Simulation summary

Calculations on In3NPAs (space group #156) (at 2 GPa) with rMS-RPBEl yield a density of states N(E) averaged over approximately EF ± 0.2 eV of 0.110 states/eV per atom.

With DFT-r2SCAN, we obtain for CuAu2FrTe2 (space group #12) (remark: doubtful: two programs disagree under PBEsol) a ⟨ε∞⟩ of 7.142 and a zero-frequency electronic refractive index (directional average) of 2.672.

With DFT-HSE06, we obtain for InPd5 (space group #155) a bulk modulus of 159 GPa.

With DFT-r2SCAN, we obtain for PdF4 (space group #43) (+0.8% biaxial strain in the (001) plane) a lowest optical phonon frequency at Γ (imaginary shown as negative) of 60.16 cm^-1, a ⟨ε∞⟩ of 4.065 and a zero-frequency electronic refractive index (directional average) of 2.016.

Calculations on ordered Cs0.5Rb0.5VN2 (space group #216) with HSE12s yield a volume of 17.2 Å³ per atom.

With DFT-PBEsol, we obtain for Mg2Cd2ZnSe5 (space group Imm2) an electron band mass of 0.12 mₑ.

With rVV10, we obtain for Al5GaN3As3 (space group #156) a density of states N(E) averaged over approximately EF ± 0.4 eV of 0.086 states/eV per atom.

With AM05, we obtain for Cd5PbS6 (space group #146) a calculated smallest direct gap of 1.612 eV.

Calculations on Al4CuTi (space group #156) with DFT-HSE06 (remark: doubtful: it includes the strain energy of another functional's geometry) yield an enthalpy of formation of -0.03 eV/atom.

Calculations on K2Ta2SeS3 (space group P3m1) with DFT-PBEsol (remark: doubtful) yield a ⟨ε∞⟩ of 10.59 and a zero-frequency electronic refractive index (directional average) of 3.254.

With revTPSS, we obtain for InAlPAs (space group Pmc21) a calculated smallest direct gap of 1.338 eV.

Calculations on CdLiKO2 (space group #156) with LAK (remark: doubtful: it includes the strain energy of another functional's geometry) yield an enthalpy of formation of -1.56 eV/atom.

With DFT-r2SCAN, we obtain for SnSrF6 (space group #149) (+3.6% shear strain between [11-20] and [1-100]) a total (electronic + ionic) dielectric constant of 6.0.

Calculations on scheelite-type ZrGeO4 (+1.5% biaxial strain in the (001) plane, other dimensions held) with DFT-r2SCAN yield a lowest optical phonon frequency at Γ (imaginary shown as negative) of 168.4 cm^-1.

Calculations on HgCu2SiSe4 (space group #121) (-3% biaxial strain in the (001) plane) with HISS+SOC yield a calculated smallest direct gap of 1.674 eV, an E_strain of 11.24 meV/atom and a mean biaxial stress (tension positive) of -2.743 GPa.

Calculations on Sr2GeI6 (space group #166) with r2SCAN+rVV10 yield a calculated smallest direct gap of 2.330 eV.

With SevenNet-0 (machine-learned potential), we obtain for Au5InF8 (space group I-4) (on the lattice of Ag5InF8) a lowest optical phonon frequency at Γ (imaginary shown as negative) of -81.66 cm^-1.

Calculations on Co2Si3 (space group #164) with DFT-PBEsol yield a density of states N(E) averaged over approximately EF ± 0.2 eV of 0.305 states/eV per atom, a direction-averaged ωp of 3.085 eV, a free-carrier plasma energy in the ab plane of 3.143 eV, a Drude ħω_p (c-axis component) of 2.965 eV, an orientationally averaged ρλ figure of merit of 22.26 10⁻¹⁶ Ω m² and a bulk resistivity × MFP, basal plane of 22.75 10⁻¹⁶ Ω m².

With DFT-PBEsol, we obtain for Na2TeBr3Cl3 (space group #8) an enthalpy of formation of -1.09 eV/atom.

With HSEsol, we obtain for ordered GaTe0.25Se0.25S0.5 (space group #8) (-1% biaxial strain in the (100) plane) a calculated smallest direct gap of 1.903 eV.

With DFT-r2SCAN, we obtain for Cu3AuMg2 (space group #166) an enthalpy of formation of -0.23 eV/atom.

Calculations on W2Nb (space group Cmcm) (-2.4% biaxial strain in the (100) plane) with PET-OMAD-S (machine-learned potential) yield a lowest optical phonon frequency at Γ (imaginary shown as negative) of 124.3 cm^-1.

With DFT-PBEsol, we obtain for RuMoNbZr (space group #216) (remark: without LO-TO splitting) a highest Γ-point phonon frequency of 225 cm^-1.

With MS1, we obtain for ordered Ga0.25Al0.75As0.5Sb0.5 (space group #156) (remark: doubtful: the gap is so narrow that the bands may be crossed or inverted) a calculated band gap of 0.08 eV.

Calculations on In2Ir (space group #12) (+1.5% biaxial strain in the (001) plane) with MACE-MPA-0 (machine-learned potential) (remark: without LO-TO splitting) yield a highest Γ-point phonon frequency of 160 cm^-1.

With DFT-PBEsol, we obtain for Mg3PCl3 (space group #6) a bulk modulus of 17 GPa.

With rVV10, we obtain for Zn2Ni2NbTi (space group #164) (at 20 GPa) (remark: doubtful) a density of states N(E) averaged over approximately EF ± 0.2 eV of 0.403 states/eV per atom.

Calculations on TaAsO5 (space group #129) (on the lattice of TaPO5) with DFT-HSE06 yield a calculated band gap of 5.87 eV.

Calculations on ordered CaInI2.5Cl0.5 (space group #38) with DFT-r2SCAN yield a reciprocal of the direction-averaged inverse hole effective mass of 1.386 mₑ, a Γ-point frequency of the computational cell's topmost phonon branch of 229.4 cm^-1 and a mixing enthalpy with respect to Cmcm CaInCl3 and Cmcm CaInI3 of -3.622 meV/atom.

With DFT-PBEsol, we obtain for K2NiF4-type MgRb2F4 (space group #139) (+2% uniaxial strain along [100]) a lowest optical phonon frequency at Γ (imaginary shown as negative) of 78.38 cm^-1.

Calculations on Sr3Bi2Se6 (space group R-3m) (-0.5% uniaxial strain along [1-100]) with HISS yield a calculated band gap of 1.47 eV.

Calculations on CoMn7 (space group Fm-3m) with PET-OMat-S (machine-learned potential) yield a longitudinal acoustic velocity (polycrystalline average) of 5.418 km s⁻¹, an aggregate shear-wave velocity VS of 3.240 km s⁻¹ and a Debye temperature derived from elastic moduli of 477.9 K.